Simulation summary

| Crystal | Symmetry | Method | Result |
|---|---|---|---|
| tetragonal Ba<sub>2</sub>Pd<sub>3</sub>AuIn<sub>4</sub> | P-4m2, tetragonal | DFT (r2SCAN) | average Bader volume of Ba 26.9 Å3; average Bader volume of Pd 26.0 Å3; average Bader volume of Au 27.1 Å3; average Bader volume of In 23.1 Å3 |
| hexagonal Cu<sub>2</sub>Ga | P-62m, hexagonal | DFT (r2SCAN) | N_3d(E<sub>F</sub>) of Cu in states/(eV·Cu atom) 0.098; N_4s(E<sub>F</sub>) of Ga in states/(eV·Ga atom) 0.063; N_4p(E<sub>F</sub>) of Ga in states/(eV·Ga atom) 0.36 |
| tetragonal Ca<sub>2</sub>Rh<sub>4</sub>SnSb<sub>3</sub> | P-4m2, tetragonal | DFT (r2SCAN) | calcium electric field gradient (V<sub>zz</sub>) 0.81 ×10²¹ V/m²; electric field gradient asymmetry η at the calcium nucleus 0.51; size of the Ca NMR quadrupolar coupling C<sub>Q</sub> 0.800 MHz; highest Ca NQR frequency 0.167 MHz; tin electric field gradient (V<sub>zz</sub>) -14.2 ×10²¹ V/m²; electric field gradient asymmetry η at the tin nucleus 0.00 |
| hexagonal Zr<sub>4</sub>C<sub>3</sub>Sb | P6<sub>3</sub>/mmc, hexagonal | DFT (r2SCAN) | interband imaginary permittivity ε″ at 0.5 eV 61; interband imaginary permittivity ε″ at 0.75 eV 40; interband imaginary permittivity ε″ at 1 eV 28; interband imaginary permittivity ε″ at 1.25 eV 27; interband imaginary permittivity ε″ at 1.5 eV 20; interband imaginary permittivity ε″ at 2 eV 14 |
| monoclinic La<sub>2</sub>W<sub>3</sub>O<sub>12</sub> | C2/c, monoclinic | DFT (r2SCAN) | B/G 2.07; longitudinal acoustic velocity 3.96 km/s; shear wave velocity 2.14 km/s; average acoustic velocity 2.39 km/s; Debye temperature T<sub>D</sub> 287 K; theoretical minimum κ<sub>L</sub> 0.75 W/(m K) |
| tetragonal Zr<sub>2</sub>VGa<sub>2</sub> | P4/mbm, tetragonal | DFT (r2SCAN) | size of the V NMR quadrupolar coupling C<sub>Q</sub> 3.12 MHz; highest V NQR frequency 0.669 MHz; gallium electric field gradient (V<sub>zz</sub>) -2.11 ×10²¹ V/m²; electric field gradient asymmetry η at the gallium nucleus 0.74; size of the Ga NMR quadrupolar coupling C<sub>Q</sub> 8.71 MHz; highest Ga NQR frequency 4.74 MHz |
| monoclinic UNp<sub>5</sub>S<sub>6</sub> | C2/m, monoclinic | DFT (r2SCAN) | volume 22 Å³/atom |
| TlBe2(BO3)F2 | R32 | DFT (r2SCAN) | shear modulus G 38.1 GPa; E-modulus 94.2 GPa; Poisson's coefficient ν 0.24; mass per unit volume 4.74 g/cm³; bulk modulus (K) 37.4 GPa; A<sub>U</sub> 5.2 |
| rhombohedral La<sub>3</sub>FeBi | R3m, rhombohedral | r2SCAN+rVV10 | N(E<sub>F</sub>) 0.79 per eV per atom |
| tetragonal CaRuPF | P4/nmm, tetragonal | DFT (r2SCAN) | interband imaginary permittivity ε″ at 3 eV 8.8; interband imaginary permittivity ε″ at 5 eV 4.5 |
| C10H10Cl2N2 | C2/c | r2SCAN+rVV10 | effective mass of holes at 12° to the bc-plane normal 4.0 m₀; effective mass of holes at 12° to the c-axis 32 m₀; m*<sub>h</sub>,b 42 m₀ |
| tetragonal Fe<sub>3</sub>Ni<sub>2</sub> | P4/mmm, tetragonal | DFT (r2SCAN) | energy width ΔE of the hyperbolic window 0.00 eV; mean ε2 over 800–2500 nm (interband only, no Drude term) 17 |